B2GP-PLYP-D3(BJ)//ωB97X-D3(BJ) gives gaseous Zr(OMe)2 (name: dimethoxozirconium) (remark: a ground state's spin is unsure) an E(triplet) − E(singlet) of 0.01 eV.

PBE0-D3(BJ)//ωB97X-D3(BJ) gives gaseous RuClBr3 (name: tribromochlororuthenium) an E(triplet) − E(singlet) of 0.20 eV and a singlet–quintet electronic energy gap (E_quintet − E_singlet) of 0.10 eV.